Simulation summary

DFT-r2SCAN predicts that Ir-193 Mossbauer data on triclinic BiCuIrO5 [P-1] has a site-averaged isomer shift δIS (rel. to Ir metal) of -0.28 mm/s.
DFT-r2SCAN predicts that Ir-193 Mossbauer data on orthorhombic Sr2Ir5Ge4 [Fmmm] has a site-averaged isomer shift δIS (rel. to Ir metal) of -0.45 mm/s.
DFT-r2SCAN gives Ir-193 Mossbauer data on monoclinic Hf2Ir2BiSb [Pm] a site-averaged isomer shift δIS (rel. to Ir metal) of 0.39 mm/s.
DFT-r2SCAN predicts that Ir-193 Mossbauer data on tetragonal La2CoIr3As4 [P-4m2] has a site-averaged isomer shift δIS (rel. to Ir metal) of -0.12 mm/s.